Calculated properties

[r2SCAN] MnCrSe2Br (Pnma): magnetic moment = 1.60 μB/atom
[r2SCAN] cubic SnRb (#215): magnetic moment = 0.00 μB/atom
[PBE] monoclinic Co₄FeMn₃P₄ (#6): magnetic moment = 0.92 μB/atom
[r2SCAN] trigonal Ga₂NiS₄ (#164): magnetic moment = 0.29 μB/atom
[PBE] triclinic RuAgF₈ (#2): magnetic moment = 0.00 μB/atom
[r2SCAN] monoclinic MgMnO₅P (#15): magnetic moment = 0.00 μB/atom
[PBE] AlCrF6 (Fm-3m): magnetic moment = 0.00 μB/atom
[r²SCAN+U] rhombohedral MnPbF₆ (#148) (remark: the magnetic order is undecided): magnetic moment = 0.38 μB/atom